Computed values

Crystal	Space group	System	Functional	Remark	Defect formation energy [eV]
SrPt5	P6/mmm	neutral Pt vacancy (6-fold site), 36-atom cell, Sr-rich	rMS-RPBEl	doubtful: it includes the strain energy of another functional's geometry	0.55
AuRb4Br3	Cmmm	Br_i^×, 32-atom host supercell, chemical potentials taken from the elemental phases	AM05	doubtful: it includes the strain energy of another functional's geometry	-1.50